Computed values

1. 4H-polytype SiC(000-1) with a single H on each top C atom, after it has adsorbed 24.4 O per nm², 0.98 nm² cell: r2SCAN+rVV10 (remark: a rebuilt layer, which a real surface needn't reach; on the hexagonally stacked one of this polytype's two terraces) back-bond scission count per cell 36